Simulation summary

Calculations on the reaction SiH3CH3(g) → SiH3* + CH3* (dissociative adsorption) at two top atoms that surface each other across a trough (bare Si and bare Si) on Si(110) with H termination away from the reaction site (1.25 nm² surface cell) with transition-state theory on RPBE//r2SCAN+rVV10 (remark: r2SCAN+rVV10 missed its lab check on barriers) yield a log10 of the reaction rate per free site in s⁻¹ from the gas at 1 Torr and 400 °C of -5.9, a log10 of the reaction rate per free site in s⁻¹ from the gas at 1 Torr and 600 °C of -4.1, a log10 of the reaction rate per free site in s⁻¹ from the gas at 1 Torr and 800 °C of -2.9 and a log10 of the reaction rate per free site in s⁻¹ from the gas at 1 Torr and 1000 °C of -2.1.